At the PBEsol level, a (1 0 0)-oriented surface of MnAgZn (#129) (6.9-Å-thick slab) (remark: doubtful) shows an electronic density of states near the Fermi level (within about 0.2 eV) of 0.583 states/eV per atom, a spin polarisation in the vicinity of the Fermi level of -6.73 % and a maximum local spin moment of 3.188 μ_B.